Simulation summary

compound, space group, case, theory, estimated depth of Eu²⁺'s 5d level below the conduction band [eV]
Sr3PO4N, P6_3mc, -, "r2SCAN+U, at the ground state's structure", 0.63
Rb6Ba3P4S16, P-42m, site: Ba1, "r2SCAN+U, at the ground state's structure", 0.69
RbKGeF6, F-43m, -, "r2SCAN+U, at the ground state's structure", -0.26
strontium hexafluorosilicate (SrSiF6), R-3, -, "r2SCAN+U, at the ground state's structure", 0.85
matlockite-type barium hydride bromide, -, -, "r2SCAN+U, at the ground state's structure", 0.06
strontium thioaluminate (SrAl2S4), I422, -, "r2SCAN+U, at the ground state's structure", 1.16
SrBrCl, Pnma, -, "r2SCAN+U, at the ground state's structure", 0.69
KCaP, P4/nmm, -, "r2SCAN+U, at the ground state's structure", 0.28
NaBaThF7, P2_1/m, -, "r2SCAN+U, at the ground state's structure", 0.21
rubidium tetrafluoroborate (RbBF4), P-43m, -, "r2SCAN+U, at the ground state's structure", 1.34
NaLi3Se2, P-4m2, -, r2SCAN+U ΔSCF estimate, 0.61
low kalsilite (KAlSiO4), -, -, "r2SCAN+U, at the ground state's structure", 0.41
calcium silicon nitride (CaSiN2), P2_12_12_1, -, "r2SCAN+U, at the ground state's structure", 1.18
KLiSi2O5, P2_1, -, "r2SCAN+U, at the ground state's structure", 0.87
SrCaSiSe2S2, Pnma, -, "r2SCAN+U, at the ground state's structure", 0.48
SrAlH4Cl, P3m1, -, "r2SCAN+U, at the ground state's structure", 0.55